DFT results

formula & case & theory & remark & net Ir growth per cycle (100 °C) [atoms/nm²] & net Ir growth per cycle (200 °C) [atoms/nm²] & net Ir growth per cycle (300 °C) [atoms/nm²] & net Ir growth per cycle (400 °C) [atoms/nm²] \\
\hline
thermal ALD of Ir on Ir(111) from Ir(CH2CHCH2)3, then H2O & doses: 10 Pa for 2 s then 100 Pa for 10 s, with 5 s purges & a mean-field microkinetic model on RPBE//rev-vdW-DF2 (worse than guessing on published processes) & this model missed its lab check; the precursor already loosens a ligand as it lands; the model has no sink for the precursor's carbon, so any that stays limits growth; no growth of Ir; that may be false, as this functional puts deposition too far uphill & 0.00 & 0.00 & 0.00 & 0.00 \\